DFT results

r2SCAN+rVV10 gives the reaction HfCp(NMe2)3 → Hf(C5H5)(NMe2)2* + NMe2* (dissociative adsorption) on clean monoclinic HfO2(-111) (1.31 nm² cell) (remark: the saddle covers only a later part of the step; the saddle may be that of another motion) a q_Bader of the reacting O atom at the TS of -1.35 e and a q_Bader of the reacting N atom at the TS of -1.22 e. rev-vdW-DF2 gives an adlayer of PF3 on Si-terminated IrSi(011) (axes b < a < c) (1.57 nm² cell) (remark: the surface itself rearranges; at best metastable in rev-vdW-DF2; a forced packing, past saturation; lies above a mixture of thinner and denser layers in rev-vdW-DF2) a work function of the adsorbate-covered surface at 5.7 per nm² of 5.44 eV and a layer-averaged Bader charge of the adsorbates at a surface density of 5.7 nm⁻² of 0.04 e. B2GP-PLYP-D3(BJ)//ωB97X-D3(BJ) predicts that the gas-phase dissociative electron attachment e⁻ + GeCl3(NMe2) → GeCl3 + NMe2⁻ (remark: not checked against measurements) has a 0 K thermochemical limit for the reaction of 2.69 eV. r2SCAN + defect scattering theory predicts that Ru on Al's site in Al3Ti in I4/mmm (the 2b Al site, D022 structure) (remark: not checked against measurements) has an isotropic average of the dilute-limit defect resistivity per at.% of 31.9 μΩ cm per at.%, a dρ_0,a/dc (c → 0) of 25.1 μΩ cm per at.% and an out-of-plane (c-axis) residual resistivity per at.%, dilute limit of 45.6 μΩ cm per at.%. transition-state theory on ωB97M-V//r2SCAN+rVV10 gives the reaction [C2H3O2]* + Mo(MeCp)(CO)2(NO) → [C2H3O2]Mo(MeCp)(CO)(NO)* + CO (Mo(MeCp)(CO)2(NO) = dicarbonyl(methylcyclopentadienyl)(nitrosyl)molybdenum) at a full inhibitor layer of acetic acid (bound by AcOH + OH* → C2H3O2* + H2O; 5.4 per nm²) on non-crystalline Al2O3 with 7.2 surface OH groups per square nanometer (1.11 nm² cell, gas at 10 Pa) (remark: not checked against measurements; from a constrained structure, not a true saddle; one patch of a glass that a learned potential made; the reference layer relaxed to a lower form; the slab has a lower form; with estimated vibrations) a k_B T² d ln k/dT for the reaction from the adsorbed state at 250 °C of 1.48 eV, a log10 of the forward rate constant from the adsorbed state (s⁻¹) at 250 °C of -2.5, a log10(k_−1/s⁻¹) for the reverse step at 250 °C of 7.1 and a decadic logarithm of the reaction probability per incident molecule at 250 °C of -14.1. optB88-vdW//rev-vdW-DF2 gives the reaction Ir(Me-amd)(CO)2* → Ir(CH3NC(CH3)NCH2)(CO)2* + H* on Ir(111) (Me-amd: N,N'-dimethylacetamidinate) (remark: the same calculation in rev-vdW-DF2 missed its lab check; the barrier may be too low, as DFT didn't follow the whole path) an activation energy from the adsorbed reactant of 0.52 eV and an E_TS relative to the gas-phase reactant of -2.84 eV. HSE06 hybrid DFT gives the V_O-N_O associate in monoclinic HfZrO4 in No. 7 (an ordered alloy, in its lowest form at each charge) (remark: its two charges lie on unlike sites or axes; not checked against measurements) a (−/0) thermodynamic transition level above the valence band edge of 4.09 eV, a pressure coefficient of ε(0/-1) − E_V of 1 meV/GPa and a d[E_C − ε(0/-1)]/dP of 9 meV/GPa. transition-state theory with Eckart tunneling on ωB97M-V//ωB97X-D3(BJ) gives the reaction of CuI with Si2H6 to form Cu(SiH3) and SiH3I in the gas phase (remark: not checked against measurements; overstated, as the saddle lies below the reactants) a base-10 logarithm of the limiting high-pressure rate constant k_∞ in cm³ molecule⁻¹ s⁻¹ at 100 °C of -14.0, a base-10 logarithm of the limiting high-pressure rate constant k_∞ in cm³ molecule⁻¹ s⁻¹ at 200 °C of -13.8, a base-10 logarithm of the limiting high-pressure rate constant k_∞ in cm³ molecule⁻¹ s⁻¹ at 300 °C of -13.6 and a base-10 logarithm of the limiting high-pressure rate constant k_∞ in cm³ molecule⁻¹ s⁻¹ at 400 °C of -13.5. harmonic transition-state theory on RPBE//rev-vdW-DF2 gives the reaction Ru(C6H6)(chd)* → Ru(cyclo[CCHCHCHCHCH])(chd)* + H* on Ru(0001) precovered with 3.8 NH per nm² (1.59 nm² cell, chd: 1,3-cyclohexadiene) (remark: may be too fast, as any rise to the separated fragments isn't counted; the reactant is unbound in this method, so this means little) a log10 k_fwd (s⁻¹) at 200 °C of 9.2, a log10 k_fwd (s⁻¹) at 300 °C of 9.9 and a log10 k_fwd (s⁻¹) at 400 °C of 10.4. r2SCAN+rVV10 gives a substrate-free TiO2 film (tetragonal rutile, P42/mnm) with (110) orientation and 4 layers of cations (2×1 cell, with 1 NH3 taken up on each face per 38 Å² cell) (remark: not checked against measurements; sensitive to the arrangement of H) an abs(E_vac(top face) − E_vac(bottom face)) of 0.00 eV and an ionisation energy change ΔIE from the bare film (bulk band-edge reference, two-face average) of -1.88 eV. DFT (PBEsol) predicts that (Sr, Ta) co-doped rutile TiO2 with 1 Sr and 2 Ta on Ti sites in 8 formula units (lowest arrangement found, stress-free, space group Cm, the ideal rutile cell's axes a ≤ b, single domain at 0 K and fixed strain) (remark: the same calculation in r2SCAN+rVV10 missed its lab check; the cell is polar, so this may be a frozen ferroelectric's response; undoped rutile TiO2 comes out much too soft) has a smallest principal static dielectric constant ε_s,min of 12.3, an intermediate principal component of the diagonalized static dielectric tensor of 35.0 and a static relative permittivity ε_r (maximum principal value) of 53.0. RPBE-D3//r2SCAN+rVV10 gives HCl on am-SiO2 with a surface OH concentration of 4.1×10¹⁴ cm⁻² (coverage 0.69 per nm², intact) (remark: the same calculation in r2SCAN+rVV10 missed its lab check; one small patch, and a learned potential made the glass; the surface is metastable, as it has a lower form) an electronic adsorption energy ΔE_ads, exothermic negative of -0.44 eV. PBE0-D3(BJ)/SMD//B3LYP-D4 with 12 explicit outer waters gives the aqueous equilibrium C2H3N3 ⇌ C2H2N3⁻ + H⁺ (ligand, in any protonation state: 1,2,3-triazole) (remark: the method's mean absolute error on like measurements is 1.6 log units) a dissociation constant (pKa, 25 °C) of 7.9. r2SCAN-D4//ωB97X-D3(BJ) gives electron-impact dissociative attachment of CF3CF=CHF gas producing CHFCFCF2 + F⁻ (parent molecule: (Z)-1,2,3,3,3-pentafluoropropene) (remark: not checked against measurements) a 0 K thermochemical limit for the reaction of 1.52 eV. ωB97X-D3(BJ) gives gaseous Zr(MeCp)⁻ (triplet, anion of: (methylcyclopentadienyl)zirconium) a Hirshfeld partial charge on zirconium of -0.47 e, a Hirshfeld charge q(MeCp) of -0.53 e, a Hirshfeld spin population on the Zr atom of 1.50 and a Hirshfeld spin population on the MeCp ligand of 0.50. r2SCAN meta-GGA predicts that the point defect Fe_i in cassiterite (SnO2) (charge +3, 5 unpaired electrons) has a d(Fe–O) for the 2 closest O atoms of 1.89 Å, a force constant k of the Fe–O stretch (2 nearest O atoms) of 12.0 eV/Å², a Fe–O distance (3rd to 6th nearest O atoms) of 2.09 Å and a Fe–O stretching force constant for the 3rd to 6th nearest O atoms of 1.6 eV/Å².